Computed values

Calculations on a Ga atom (with a share of the trapped electrons; neighbours O at 1.89, 1.90 and 1.93 Å; nearest metal Zn at 2.42 Å; 3.73 Å from the defect) at interstitial H (charge -1; as a hydroxyl; nearest metals Zn at 2.4 Å, Zn at 2.6 Å, In at 2.8 Å, Zn at 3.2 Å and In at 3.3 Å) in low-density a-InGaZnO4 (ρ = 5.53 g/cm³) with HSE06 ΔSCF on r2SCAN geometries (remark: not checked against measurements; a learned potential made the glass; metals trap two of the electrons, and in HSE06 such forms are almost never as stable as charge +1; without the cell's charged background, about 0.2 eV higher per unit of positive charge) yield a core-level Ga 2p binding-energy shift (relative to its element's mean in the defect-free film) of -0.81 eV.